Simulation summary

gas-phase dissociative ionization e⁻ + CH3CHFCH3 → iPr⁺ + F + 2 e⁻, parent molecule: 2-fluoropropane by r2SCAN-D4//ωB97X-D3(BJ) -> thermochemical reaction threshold ΔE(0 K) 12.13 eV